Computed values

fragmentation of adsorbed WO2Cl2 into adsorbed WOCl2 and one oxygen adatom on the Si-terminated (112) face of tetragonal WSi2 with silicon predeposited at an areal density of 14.5 atoms/nm², 1.24 nm² cell
functional: optB88-vdW//rev-vdW-DF2
remark: the same calculation in rev-vdW-DF2 missed its lab check on clean surfaces' barriers; the saddle has no imaginary mode on a rigid slab; the search may have missed a lower arrangement of the layer; the saddle is mainly another motion than the bond's breaking
transition-state energy referenced to the vapour-phase reactant: -1.58 eV
difference in gas-referenced transition-state energy between the covered and clean surfaces (covered − clean): 0.37 eV

the reaction Ru(CH2CHCHCH2)(PhEt)* → Ru(CH2CHCHCH2)* + PhEt* on Ru(0001) precovered with 10.1 H per nm², 1.59 nm² cell, PhEt: ethylbenzene
functional: optB88-vdW//rev-vdW-DF2
remark: the same calculation in rev-vdW-DF2 missed its lab check on clean surfaces' barriers; the search may have missed a lower arrangement of the layer
transition-state energy referenced to the vapour-phase reactant: -2.61 eV

surface reaction Rh(CH2CHCH2)(CO)2_ads → Rh(CH2CHCH)(CO)2_ads + H_ads on Rh(211) with 1.9 × 10¹⁴ cm⁻² of preadsorbed CH2CHCH2, 1.07 nm² cell
functional: r²SCAN+rVV10//rev-vdW-DF2
remark: the same calculation in rev-vdW-DF2 missed its lab check on clean surfaces' barriers; the slab's lower magnetic state isn't used
transition-state energy referenced to the vapour-phase reactant: -3.82 eV
difference in gas-referenced transition-state energy between the covered and clean surfaces (covered − clean): 0.68 eV

splitting of surface-bound NH3 into surface-bound NH2 and H on the molybdenum (321) surface already carrying 2.4 cyclopentadienyl ligands per square nanometer, 1.67 nm² cell
functional: rev-vdW-DF2
remark: this method missed its lab check on clean surfaces' barriers; the layer has a lower arrangement that the search missed; any barrier to entering the layer is left out
transition-state energy referenced to the vapour-phase reactant: -0.01 eV

reaction CH3CH2I* → CH2CH2I* + H* on Ir(111) precovered with 1.9 hfac per nm², 1.61 nm² cell, hfac: hexafluoroacetylacetonate
functional: r²SCAN+rVV10//rev-vdW-DF2
remark: the same calculation in rev-vdW-DF2 missed its lab check on clean surfaces' barriers; any barrier to entering the layer is left out
transition-state energy referenced to the vapour-phase reactant: -0.77 eV

reaction SiH3N(CH3)2* → N(CH3)2* + SiH3* on Ni-terminated δ-Ni2Si(100) (axes b < a < c) precovered with 2.9 CH2CHCH2 per nm², 1.05 nm² cell
functional: rev-vdW-DF2
remark: this method missed its lab check on clean surfaces' barriers; the barrier may be too high, as the path starts above the reactants' lowest state; the layer rearranges into a higher form than its reference, and a lower one may exist
transition-state energy referenced to the vapour-phase reactant: -0.41 eV
difference in gas-referenced transition-state energy between the covered and clean surfaces (covered − clean): 0.96 eV

reaction Cu(dmap)2* → Cu(CH3N(CH3)CH2CH(CH2)O)(dmap)* + H* on Al-terminated θ-CuAl2(001) precovered with 5.5 C2H5 per nm², dmap being 1-dimethylamino-2-propoxide, 1.83 nm² cell, dmap: 1-dimethylamino-2-propoxide
functional: r²SCAN+rVV10//rev-vdW-DF2
remark: the same calculation in rev-vdW-DF2 missed its lab check on clean surfaces' barriers; the surface itself rearranges; the layer rearranges into a higher form than its reference, and a lower one may exist
transition-state energy referenced to the vapour-phase reactant: 0.44 eV
difference in gas-referenced transition-state energy between the covered and clean surfaces (covered − clean): 3.54 eV

SiH2I2* dissociation into SiH2I* and I* on Si-terminated NbSi2(10-12) with 9.1 preadsorbed Cl atoms per nm², 1.53 nm² cell
functional: rev-vdW-DF2
remark: this method missed its lab check on clean surfaces' barriers; the layer has a lower arrangement that the search missed; the surface itself rearranges; counts from the reactant's rearranged layer; the top may be too high, as its layer is in a higher form than the reactant's; the search may have missed a lower arrangement of the layer; may include a further rebuilding of the surface
transition-state energy referenced to the vapour-phase reactant: 2.33 eV

SiH2I2* → SiH2I* + I*, Ni/Si-terminated NiSi(111), 1.9 Me-amd nm⁻² precoverage, 1.54 nm² cell, Me-amd: N,N'-dimethylacetamidinate
functional: r²SCAN+rVV10//rev-vdW-DF2
remark: the same calculation in rev-vdW-DF2 missed its lab check on clean surfaces' barriers; the saddle has no imaginary mode on a rigid slab; the layer rearranges into a higher form than its reference, and a lower one may exist; the search may have missed a lower arrangement of the layer; the barrier may be too low, as DFT didn't follow the whole path
transition-state energy referenced to the vapour-phase reactant: -0.72 eV

the reaction Al(CH3)3* → Al(CH3)2* + CH3* on Al-terminated RuAl(100) precovered with 13.0 F per nm², 1.07 nm² cell
functional: r²SCAN+rVV10//rev-vdW-DF2
remark: the same calculation in rev-vdW-DF2 missed its lab check on clean surfaces' barriers; the surface itself rearranges; the layer rearranges into a higher form than its reference, and a lower one may exist; any barrier to entering the layer is left out; an earlier saddle may be higher
transition-state energy referenced to the vapour-phase reactant: -1.14 eV

fragmentation of adsorbed Si2Cl6 into adsorbed SiCl2SiCl3 and one chlorine adatom on the Si-terminated (112) face of tetragonal MoSi2 with silicon predeposited at an areal density of 16.9 atoms/nm², 1.24 nm² cell
functional: optB88-vdW//rev-vdW-DF2
remark: the same calculation in rev-vdW-DF2 missed its lab check on clean surfaces' barriers; the layer has a lower arrangement that the search missed; the surface itself rearranges; counts from the reactant's rearranged layer; DFT didn't follow the whole path
transition-state energy referenced to the vapour-phase reactant: -0.56 eV

SiH2I2* dissociation into SiHI2* and H* on Si-terminated TaSi2(10-12) with 15.7 preadsorbed F atoms per nm², 1.53 nm² cell
functional: RPBE//rev-vdW-DF2
remark: the layer has a lower arrangement that the search missed; the surface itself rearranges; the layer rearranges into a lower form than its reference; the search may have missed a lower arrangement of the layer; may include a further rebuilding of the surface
transition-state energy referenced to the vapour-phase reactant: 1.84 eV

reaction ZrCpCl3* → ZrCl3* + (Cp)* on Si-terminated ZrSi2(021) (axes c < a < b)
functional: RPBE//rev-vdW-DF2
transition-state energy referenced to the vapour-phase reactant: 1.67 eV

reaction Ni(EtCp)2* → Ni(EtCp)* + (EtCp)* on Al/Ni-terminated NiAl(110) precovered with 11.0 H per nm², 1.64 nm² cell
functional: RPBE//rev-vdW-DF2
remark: any barrier to entering the layer is left out
transition-state energy referenced to the vapour-phase reactant: 1.60 eV